Calculated properties

GaInSc₂S₆ (Cm), +2% biaxial strain in the (001) plane / GGA-PBEsol / average volume per atom: 21.6 Å3/atom